Computed values

When Sc2Ir4SnGe in P4/nmm (periodic 2/2 multilayer) is calculated with LDA (remark: doubtful: the k-mesh, or the interpolation on it, may be too coarse), the DOS within ~0.4 eV of E_F is 0.201 states/eV per atom.
When SnPbTe2 in P-6m2 (periodic 2/2 multilayer) is calculated with LDA, the DOS within ~0.4 eV of E_F is 0.158 states/eV per atom.
We ran vdW-DF3-opt1 on C15 NbCr2 in Fd-3m and found that its DOS within ~0.4 eV of E_F is 1.139 states/eV per atom.
When Ti2CdAu in Pmm2 (periodic 3/3 multilayer) is calculated with BLYP, the DOS within ~0.4 eV of E_F is 0.842 states/eV per atom.
When Hg4SrAs2 in R-3m is calculated with PBEsol, the DOS within ~0.4 eV of E_F is 0.331 states/eV per atom.
When MoNi3 in P4/mmm is calculated with r2SCAN, the DOS within ~0.4 eV of E_F is 1.112 states/eV per atom.
When Cu3Ag3Sn2 in P21/m (periodic 2/2 multilayer) is calculated with PBEsol, the DOS within ~0.4 eV of E_F is 0.278 states/eV per atom.
When dimanganese nitride (Mn2N) in Pnnm is calculated with MGGAC, the DOS within ~0.4 eV of E_F is 0.481 states/eV per atom, the degree of spin polarisation around E_F is -9.85 % and the highest spin moment of any atom is 2.594 μ_B. When Mn2N (ξ-Fe2N type, Pbcn) is measured, the ordered moment is 1.4 μB (for Mn, 230 K, neutron diffraction).
When SrLiIn2Sn in I4mm is calculated with WC, the DOS within ~0.4 eV of E_F is 0.229 states/eV per atom.
When BaMg2AuCd in I4mm is calculated with r2SCAN-L, the DOS within ~0.4 eV of E_F is 0.648 states/eV per atom.
When CaAu2Sn2 in C2/m is calculated with r2SCAN+D3(BJ), the DOS within ~0.4 eV of E_F is 0.341 states/eV per atom.
We ran PBEsol on Sc3TiNiPt in P4/mmm (periodic 1/1 multilayer) (remark: doubtful) and found that its DOS within ~0.4 eV of E_F is 0.914 states/eV per atom and its highest spin moment of any atom is 0.836 μ_B.